Simulation summary

Within HSE06, TiNiGe (space group P-6m2) is found to have a θD^el of 472.0 K.
Within vdW-DF, rhombohedral NaGeP (space group R3m, rhombohedral) is found to have a θD^el of 323.3 K.